First-principles data

[TASK] vacant S site near the amorphous HfO₂/monolayer WS₂ interface, located in the single layer of WS₂, 1.5 Å off interface #1 (remark: one site in one model; one charge is only metastable; the same calculation in HSE06 missed its lab check): CTL (-1/-2) referenced to the VBM of single-layer WS₂ = 2.14 eV